Calculated properties

Au$_\text{Si}$-Ge$_\text{Si}$ in diamond cubic Si [Fd$\bar{3}$m] (charge +1, spin 1, about Cs symmetry, nucleus: Si with 3 Si at 2.34 to 2.37 Å and 1 Au at 2.43 Å, 2.43 Å from the atom with the most spin, mean of 2 alike) was studied in HSE06 (remark: the ground state is unsure), where its net spin on the atom (in its Voronoi cell) equals 0.248 electrons, its net s spin on the atom (in its PAW sphere) equals 0.010 electrons, its net p spin on the atom (in its PAW sphere) equals 0.092 electrons and its net d spin on the atom (in its PAW sphere) equals 0.004 electrons.
Si$_\text{C}$-V$_\text{C}$ in cubic C [Fd$\bar{3}$m] (charge +1, spin 1/2, about C2h symmetry, nucleus: C with 4 C at 1.53 to 1.54 Å, 4.44 Å from the atom with the most spin, mean of 4 alike) was studied in r2SCAN on HSE06 geometries, where its net spin on the atom (in its Voronoi cell) equals 0.006 electrons.
Sc on Hf's site next to W on Hf's site in monoclinic HfO2 [P21/c] (charge -1, spin 1, about C1 symmetry, nucleus: W with 7 O at 1.99 to 2.21 Å, part of the defect and with the most spin) was studied in HSE06, where its net spin on the atom (in its Voronoi cell) equals 1.512 electrons, its net s spin on the atom (in its PAW sphere) equals 0.071 electrons, its net p spin on the atom (in its PAW sphere) equals 0.006 electrons, its net d spin on the atom (in its PAW sphere) equals 1.435 electrons and its net f spin on the atom (in its PAW sphere) equals 0.001 electrons.
Within r2SCAN on HSE06 geometries, Al$_\text{Si}$-B$_\text{Si}$ in 4H-SiC (4H polytype, charge -1, spin 1/2, on the hexagonal site of Si and the quasi-cubic site of Si, about Cs symmetry, nucleus: C with 4 Si at 1.88 to 1.89 Å, 2.95 Å from the atom with the most spin) is found to have a net spin on the atom (in its Voronoi cell) of 0.037 electrons.